Computed values

[rev-vdW-DF2] single B-for-Si substitution 0.5 Å deep in the Si/Ti-terminated C54-TiSi2(131) slab, axes a < b < c (remark: a host atom moved far off its site): perpendicular height of boron measured from the outermost atoms of the clean surface = -0.97 Å, off-site relaxation distance of boron = 0.62 Å, d_min(B–Si) = 2.04 Å, d_min(B–Ti) = 2.38 Å, partial charge on B from Bader analysis = -1.32 e, largest host-lattice atomic displacement u_max = 1.46 Å
[rev-vdW-DF2] B in place of one Si atom 3.5 Å below the Ni-terminated δ-Ni2Si(100) surface, axes b < a < c: perpendicular height of boron measured from the outermost atoms of the clean surface = -3.74 Å, off-site relaxation distance of boron = 0.26 Å, d_min(B–Ni) = 2.02 Å, partial charge on B from Bader analysis = -0.08 e, largest host-lattice atomic displacement u_max = 0.47 Å
[rev-vdW-DF2] B substituting for one Si atom at a depth of 0.4 Å in Si-terminated NbSi2(10-12), B relaxes off the site: perpendicular height of boron measured from the outermost atoms of the clean surface = -1.65 Å, off-site relaxation distance of boron = 1.29 Å, d_min(B–Si) = 2.00 Å, d_min(B–Nb) = 2.42 Å, partial charge on B from Bader analysis = -1.55 e, largest host-lattice atomic displacement u_max = 0.21 Å
[rev-vdW-DF2] substitutional B at a site 3.6 Å below the Cu(100) surface: perpendicular height of boron measured from the outermost atoms of the clean surface = -3.54 Å, off-site relaxation distance of boron = 0.44 Å, d_min(B–Cu) = 2.23 Å, partial charge on B from Bader analysis = -0.26 e, largest host-lattice atomic displacement u_max = 0.18 Å
[rev-vdW-DF2] substitutional B at the Sc site 0.2 Å below the Al/Sc-terminated Al3Sc(111) surface, B relaxes off the site (remark: metastable, as a structure with a displaced host atom lies lower): perpendicular height of boron measured from the outermost atoms of the clean surface = -1.01 Å, off-site relaxation distance of boron = 1.71 Å, d_min(B–Al) = 2.09 Å, d_min(B–Sc) = 2.46 Å, partial charge on B from Bader analysis = -2.71 e, largest host-lattice atomic displacement u_max = 0.16 Å
[rev-vdW-DF2] B in place of one Si atom in the top plane of the Si-terminated MnP-type RhSi(011) surface, axes b < a < c: perpendicular height of boron measured from the outermost atoms of the clean surface = -0.45 Å, off-site relaxation distance of boron = 0.46 Å, d_min(B–Rh) = 2.17 Å, d_min(B–Si) = 2.32 Å, partial charge on B from Bader analysis = 0.01 e, largest host-lattice atomic displacement u_max = 0.10 Å